{"compound": "oxygen on Be(0001)", "method": "RPA (VASP)", "incremental adsorption energy of O from 1/2 to 1 ML coverage [eV]": -1.39}